DFT results

monoclinic BaPH (#11) by hybrid DFT (HSE06) -> calculated minimum direct band gap 1.44 eV
trigonal ZrMg2Br6 (#156) by r2SCAN+rVV10 -> magnetic moment per atom 0.00 μ_B/atom
hexagonal Pt2CaB (#180) by DFT (PBE) -> heat of formation -0.79 eV atom⁻¹
trigonal Mg2SrAs2 (#164) by HSEsol -> calculated minimum direct band gap 2.34 eV, volumetric mass density 3.88 g/cm3, E_compound − E_competing phases -127 meV/atom
Cs2AsF5 (I4mm) by DFT (r2SCAN) -> r2SCAN electronic dielectric constant 2.17
orthorhombic Mn3Cs2S4 (#21) by DFT (r2SCAN) -> maximum local magnetic moment 4.11 Bohr magnetons, μ0M 0.25 T, E(lowest non-FM order) − E(FM) -346 meV per magnetic atom
rhombohedral Cd17Ba2 (#166) by DFT (r2SCAN) -> magnetic moment per atom 0.00 μ_B/atom
tetragonal TiCu4S4 (#121) by DD-r2SCANH with spin-orbit coupling -> minimum direct energy gap less the fundamental gap with the dielectric-dependent hybrid DD-r²SCANH 0.01 eV
orthorhombic Mn2La3N5 (#71) by DFT (r2SCAN) -> cell volume per atom 14.6 A^3/atom
tetragonal BiTi6Sb (#115) by DFT (PBE) -> heat of formation -0.25 eV atom⁻¹
Li2O (Fm-3m) by DFT (PBE) -> heat of formation -1.84 eV atom⁻¹; vs experiment: formation enthalpy = -596 kJ/mol (298 K)
triclinic MnNiNaO4 (#2), double counting: following, kelvin: 600 by PBEsol+DMFT at 600 K, paramagnetic -> paramagnetic DFT+DMFT gap 0.0 eV, maximum persistent local magnetic moment along one axis in the paramagnetic state (DMFT) 2.9 Bohr magnetons, max. local √⟨m_z²⟩ (DMFT) 3.11 Bohr magnetons
AcPtGe (P63/mmc) by DFT (r2SCAN) -> magnetic moment per atom 0.00 μ_B/atom
delta-Ga3Ni5 by DFT (PBE) -> magnetic moment per atom 0.00 μ_B/atom
YZr5Pb2Se (Amm2) by DFT (r2SCAN) -> shear modulus of elasticity 51 GPa, modulus of elasticity in tension 131 GPa
orthorhombic BaB2Se4 (#66) by r2SCAN+rVV10 -> calculated minimum direct band gap 2.02 eV